{"formula": "trigonal MnPtS2", "sg": "P-3m1", "xc": "SevenNet-l3i5 (machine-learned potential)", "remark": "not the ground state", "highest phonon frequency at q = 0 for the cell used in the calculation [cm^-1]": 313.4}
{"formula": "Sr3Nb2ZrO9", "sg": "P-3m1", "xc": "PBEsol", "calculated density [g/cc]": 5.675, "mean NN distance [Å]": 2.182, "lattice parameter a [Å]": 5.739, "c-axis length [Å]": 7.014, "average distance from the Zr site to its 6 nearest neighbors [Å]": 2.071}
{"formula": "monoclinic InGaO3", "sg": "Cm", "case": "+0.75% uniaxial deformation along [010]", "xc": "PBEsol", "lattice parameter a [Å]": 12.47, "cell length b [Å]": 3.254, "c-axis length [Å]": 6.026, "calculated density [g/cc]": 6.397, "mean NN distance [Å]": 1.943, "minimum first-shell distance around O [Å]": 1.851}
{"formula": "monoclinic TiNb2TaC4", "sg": "P2/m", "case": "+3% uniaxial deformation along [100]", "xc": "PBE", "theoretical band gap [eV]": 0.00}
{"formula": "chalcopyrite copper gallium telluride", "sg": "I-42d", "case": "(001) in-plane biaxial strain of +0.8%", "xc": "PBE", "average volume per atom [Å³/atom]": 28.5}
{"formula": "kesterite Ag2ZnSiSe4", "case": "+2% uniaxial deformation along [100]", "xc": "PBEsol", "electron band mass [m0]": 0.08}
{"formula": "LuGa3O6", "sg": "Cm", "xc": "revPBE", "remark": "doubtful: it includes the strain energy of another functional's geometry", "enthalpy of formation [eV/atom]": -2.09}
{"formula": "orthorhombic InB7N8", "sg": "Cmm2", "case": "under an applied pressure of 8 GPa", "xc": "GFN1-xTB (tight binding)", "electron band mass [m0]": 1.00}
{"formula": "orthorhombic Fe3CoB4", "sg": "C222", "xc": "PBE", "net magnetization [Bohr magnetons per atom]": 0.52}
{"formula": "Fe3Pd", "sg": "Pm-3m", "xc": "PW91", "remark": "not the ground state; doubtful", "average volume per atom [Å³/atom]": 13.0}
{"formula": "HfW2TiO8", "sg": "Cmm2", "case": "+0.75% biaxial strain in the (001) plane", "xc": "r2SCAN", "theoretical band gap [eV]": 0.00}
{"formula": "cubic BaCaYNbO6", "sg": "F-43m", "xc": "LDA", "theoretical band gap [eV]": 2.85}
{"formula": "orthorhombic Ag3Zn3Si2", "sg": "Pmm2", "xc": "r²SCAN+SOC", "average DOS within approximately ±0.2 eV of the Fermi level [states/eV per atom]": 0.294}
{"formula": "GaPb", "sg": "R-3m", "xc": "PET-OMAD-S (machine-learned potential)", "enthalpy of formation [eV/atom]": 0.12}
{"formula": "tetragonal ordered Cd0.2Zn0.8Se", "sg": "I-4m2", "case": "[110], [001] shear strain component = +0.75%", "xc": "PBEsol", "directional harmonic mean hole mass ⟨1/m_h*⟩⁻¹ [m0]": 0.208}
{"formula": "KRbAu2", "sg": "Fm-3m", "xc": "PBEsol+D3", "remark": "without LO-TO splitting", "highest Γ-point phonon frequency [cm^-1]": 138}
{"formula": "HfGeTe4", "sg": "Cmc21", "xc": "PBE", "electron band mass [m0]": 0.36}
{"formula": "orthorhombic BaMg14Ga", "sg": "Amm2", "case": "(010) in-plane biaxial strain of -0.5%", "xc": "vdW-DF", "theoretical band gap [eV]": 0.00}
{"formula": "orthorhombic KLaSi4", "sg": "Pmmm", "xc": "PET-MAD-S 1.6 (machine-learned potential)", "enthalpy of formation [eV/atom]": -0.30}
{"formula": "trigonal ordered Hg0.5Mg0.5Se", "sg": "P3m1", "xc": "PBE", "electron band mass [m0]": 0.05}
{"formula": "hexagonal HfWN2", "sg": "P-6m2", "case": "[0001], [11-20] shear strain component = +2.25%", "xc": "PBEsol", "average DOS within approximately ±0.2 eV of the Fermi level [states/eV per atom]": 0.164, "mean magnitude of the group velocity on the Fermi surface [10⁵ m/s]": 2.615}
{"formula": "tetragonal ordered ZnS0.5Te0.5", "sg": "P-4m2", "case": "(110) in-plane biaxial strain of -1.5%", "xc": "PET-OMAD-S (machine-learned potential)", "elastic strain energy [meV/atom]": 2.592, "average of the two in-plane principal stresses (tension taken as positive) [GPa]": -1.191}
{"formula": "cubic Pt3Ge", "sg": "Fm-3m", "case": "under an applied pressure of 15 GPa", "xc": "WC", "average DOS within approximately ±0.2 eV of the Fermi level [states/eV per atom]": 0.551, "mean magnitude of the group velocity on the Fermi surface [10⁵ m/s]": 6.582}
{"formula": "hexagonal ordered W0.5Mo0.5Ru3", "sg": "P-6m2", "xc": "PET-OMat-S (machine-learned potential)", "isotropic shear modulus μ (Hill approximation) [GPa]": 110.1, "Hill Young's modulus E_H [GPa]": 289.1, "elastic stiffness constant C11 [GPa]": 392.1, "elastic stiffness constant C12 [GPa]": 192.6, "elastic stiffness constant C13 [GPa]": 168.9, "elastic stiffness constant C33 [GPa]": 475.5}